Simulation summary

At the r²SCAN+U level, orthorhombic MnCoYO5 in No. 55 shows a theoretical direct band gap of 1.15 eV.
According to r2SCAN meta-GGA, orthorhombic ZnVZr in No. 51 has a mean atomic volume of 16.7 Å³ per atom.
At the AFQMC on cohesion (against r²SCAN+rVV10) level, orthorhombic Mg3K2SiAs4 in No. 21 shows an AFQMC correction to the cohesive energy of -0.17 eV per atom.
According to r²SCAN+U, rhombohedral ScNiO2 in No. 166 has a net spin moment of 0.00 μ_B/atom.
According to r2SCAN meta-GGA, monoclinic Cu4SrO3 in No. 8 has a ΔE_f of -1.12 eV per atom.
According to r²SCAN+rVV10, orthorhombic ZrSeF2 in No. 62 has a mean atomic volume of 17.8 Å³ per atom.
At the r2SCAN meta-GGA level, hexagonal GaCr8Ge3C4 in No. 194 shows a theoretical E_gap of 0.00 eV.
According to r2SCAN meta-GGA, GdIn2O4 in P63cm has a theoretical direct band gap of 2.08 eV.
At the r2SCAN meta-GGA level, HfCoNi4 in F-43m shows a G-modulus of 102 GPa and a tensile modulus of 262 GPa.
According to r2SCAN meta-GGA, O'3-NaNiO2 in C2/m has a density of 4.83 g/cc, an energy above the convex hull of competing phases of -24 meV/atom and an atomization energy per atom of 4.26 eV per atom. In experiments on it, the density is 4.72 g/cm³ (monoclinic low-temperature form).
At the r2SCAN meta-GGA level, monoclinic Ni2La5As in No. 14 shows a ΔE_f of -0.58 eV per atom.
At the r²SCAN+rVV10 level, triclinic MoInO6 in No. 2 (remark: the magnetic order is undecided) shows a net spin moment of 0.06 μ_B/atom.